We ran r2SCAN+rVV10 on a Mn1 N2 Ni1(110) slab (No. 122) (4.5 Å film) and found that its density of states within about 0.2 eV of the Fermi level is 0.558 states/eV per atom.
We ran r2SCAN on Co1 Pd1 Si4 (No. 166) and found that its density of states within about 0.2 eV of the Fermi level is 0.172 states/eV per atom.
We ran PBEsol on a Co3 Ir1 Ni2(11-20) slab (No. 156) (5.1 Å film) and found that its density of states within about 0.2 eV of the Fermi level is 1.438 states/eV per atom, its spin polarisation near the Fermi level is -57.67 % and its largest spin moment on one atom is 1.969 μB.
When a Ca1 Sb2 Zn2(010) slab (No. 38) (12.9 Å film) is calculated with LDA, the density of states within about 0.2 eV of the Fermi level is 0.090 states/eV per atom.